Computed values

Crystal, Symmetry, System, Functional, Remark, Result
CoCu6Al7, P2/m, (001)-plane biaxial strain: +1.5%, mBEEF, "doubtful: the k-mesh, or the interpolation on it, may be too coarse", density of states N(E) averaged over approximately EF ± 0.4 eV 0.263 states/eV per atom
Y4Hf2As5P, Cm, "ε = +2.4% along [010], all other strain components zero", BEEF-vdW, -, density of states N(E) averaged over approximately EF ± 0.4 eV 0.297 states/eV per atom
Ni9BiSb2O3, P-3m1, [0001]–[1-100] shear strain: +2.4%, BEEF-vdW, -, density of states N(E) averaged over approximately EF ± 0.4 eV 0.731 states/eV per atom
TaPd12, Im-3, -, r²SCAN-L, -, density of states N(E) averaged over approximately EF ± 0.4 eV 1.197 states/eV per atom
BaNbN2O8, P-3m1, -, MS-B86bl, -, density of states N(E) averaged over approximately EF ± 0.4 eV 0.200 states/eV per atom
CuSn2O3, P4mm, "ε = +1.5% along [110], all other strain components zero", r²SCAN+D3(BJ), -, "density of states N(E) averaged over approximately EF ± 0.4 eV 0.255 states/eV per atom; E(ε) − E(0) 1.963 meV atom⁻¹; σ (uniaxial, tension positive) 2.979 GPa"
Ta2Nb4As3Sb3, Cm, -, PBEsol, -, density of states N(E) averaged over approximately EF ± 0.4 eV 0.323 states/eV per atom
Mn5Ir, Cmmm, -, PBEsol+SOC, -, density of states N(E) averaged over approximately EF ± 0.4 eV 1.150 states/eV per atom; maximum site-projected spin moment 3.146 μB; maximum absolute site-resolved orbital moment m_orb 0.047 μB
InGa5AsBi5, P3m1, -, PBEsol, -, density of states N(E) averaged over approximately EF ± 0.4 eV 0.109 states/eV per atom
Ag5Al6, Immm, -, r2SCAN, -, density of states N(E) averaged over approximately EF ± 0.4 eV 0.295 states/eV per atom
Sc7BiO4Se8, I4mm, with the lattice vectors of Sc7BiO4S8, HLE17, "doubtful: the average over energy may be far from the value at the Fermi level itself, and can even change the other way", density of states N(E) averaged over approximately EF ± 0.4 eV 0.228 states/eV per atom
Ag3VSe4, Imm2, -, BEEF-vdW, -, density of states N(E) averaged over approximately EF ± 0.4 eV 0.304 states/eV per atom; spin polarisation in the vicinity of the Fermi level -6.00 %; maximum site-projected spin moment 0.603 μB
B5AlN4Sb2, R3, -, SCAN, -, density of states N(E) averaged over approximately EF ± 0.4 eV 0.053 states/eV per atom
W2Ni2AgAu, Imma, -, PBEsol, -, density of states N(E) averaged over approximately EF ± 0.4 eV 0.513 states/eV per atom
Ir2CoCuAl2, P4mm, -, PBEsol, -, density of states N(E) averaged over approximately EF ± 0.4 eV 0.751 states/eV per atom; spin polarisation in the vicinity of the Fermi level -8.84 %; maximum site-projected spin moment 0.438 μB
MnRu2Li, R-3m, at a pressure of 6 GPa, TASK, -, density of states N(E) averaged over approximately EF ± 0.4 eV 0.898 states/eV per atom; maximum site-projected spin moment 2.899 μB
RuCo3Ni4Ge4, P3m1, -, rMS-RPBEl, -, density of states N(E) averaged over approximately EF ± 0.4 eV 0.671 states/eV per atom; spin polarisation in the vicinity of the Fermi level -18.13 %; maximum site-projected spin moment 1.113 μB
ZrCr2Se8, P-3m1, -, mTASK, -, density of states N(E) averaged over approximately EF ± 0.4 eV 0.407 states/eV per atom
CoPt12Rh3, P4/mmm, -, vdW-DF, -, density of states N(E) averaged over approximately EF ± 0.4 eV 1.514 states/eV per atom; spin polarisation in the vicinity of the Fermi level -8.75 %; maximum site-projected spin moment 1.984 μB
Rb3NiO2, P4_2/mnm, spin-restricted, SCAN, -, density of states N(E) averaged over approximately EF ± 0.4 eV 0.930 states/eV per atom
NiSe2, Pa-3, -, r2SCAN, -, density of states N(E) averaged over approximately EF ± 0.4 eV 0.643 states/eV per atom
Ir2RhCu21, P2/m, -, HSE12, -, density of states N(E) averaged over approximately EF ± 0.4 eV 0.294 states/eV per atom
Ba3Au2Zn2P4, P-3m1, at 4 GPa, HSE06, -, density of states N(E) averaged over approximately EF ± 0.4 eV 0.096 states/eV per atom
VO2, Cmcm, -, PBEsol, -, density of states N(E) averaged over approximately EF ± 0.4 eV 0.434 states/eV per atom; spin polarisation in the vicinity of the Fermi level 84.59 %; maximum site-projected spin moment 1.569 μB